## Ca-Rh-Pd compound Ca5RhPd2 [Pbam, no. 55]
DFT (r2SCAN) results
Ca 3d projected DOS at the Fermi level (states/eV per Ca atom): 0.37
Rh 4d projected DOS at the Fermi level (states/eV per Rh atom): 0.19
Pd 4d projected DOS at the Fermi level (states/eV per Pd atom): 0.084

## VFe3Si2 (vanadium iron silicide) [P-3m1, no. 164]
DFT (r2SCAN) results
remark: metallic, and in good metals electrons carry most of the heat
K/μ: 1.67
longitudinal acoustic velocity: 7.79 km/s
transverse wave speed cT: 4.49 km/s
average speed of sound: 4.99 km/s
characteristic Debye temperature Θ: 673 K
minimum lattice contribution to the thermal conductivity: 1.9 W m-1 K-1

## Rb2Ac2PaS6 (rubidium actinium protactinium sulfide) [C2/m, no. 12]
r2SCAN+rVV10 results
E(VB) − E(VB−1) in the spin channel of the valence-band maximum: 2.21 eV
energy spacing ΔE between the α- and β-spin valence-band tops: 2.26 eV

## Zn-Ga-Sn compound Zn3Ga2Sn [C2/m, no. 12]
DFT (r2SCAN) results
worst-axis ρ0λ: 13.5 ×10⁻¹⁶ Ω m²

## La2SbO2 [I4/mmm, no. 139]
DFT (r2SCAN) results
E_f: -2.95 eV/atom

## ordered Ge0.1875Si0.8125 [P1, no. 1]
DFT (r2SCAN) results
average volume per atom: 20.6 Å3/atom

## SrCoSn3 [I4mm]
DFT (r2SCAN) results
E_f: -0.30 eV/atom

## Sc-Zr-Zn compound ScZr2Zn [P4mm, no. 99]
DFT (r2SCAN) results
calculated E_gap: 0.00 eV